DFT results

Task: estimate the r²SCAN+rVV10 result for the reaction [C2H2N3]* + HfCl4 → Cl* + [C2H2N3]HfCl3 at a full inhibitor layer of 1,2,4-triazole (bound by triazole + OH* → C2H2N3* + H2O; 3.4 per nm²), less one molecule per cell, on amorphous SiO2 surface with an OH density of 4.1 nm⁻² (cell footprint 1.45 nm²) (remark: one patch of a glass that a learned potential made; the slab has a lower form).
Answer: Bader net atomic charge of the reacting Si at the saddle point 3.27 e, Bader net atomic charge of the reacting N at the saddle point -0.90 e, Bader net atomic charge of the reacting Hf at the saddle point 2.48 e and Bader net atomic charge of the reacting Cl at the saddle point -0.74 e

Q: What does r²SCAN+rVV10 give for the etch step (*N)2(*NH)Si(OH) + H2O(g) → (*N)2Si(OH)2···*NH2 (H2O adding across the Si-N back bond (to *NH)) on (0001) face of beta-Si3N4 carrying 6.0 OH and 6.0 NH groups per square nanometer (computational cell spanning 1.50 nm² in the surface plane) (remark: the surface is metastable, as it has a lower form; charges from the smooth valence density)?
A: The partial charge (Bader) on the reacting silicon at the transition state is 3.10 e, the partial charge (Bader) on the reacting nitrogen at the transition state is -1.87 e, the partial charge (Bader) on the reacting oxygen at the transition state is -1.36 e and the partial charge (Bader) on the reacting hydrogen at the transition state is 0.56 e.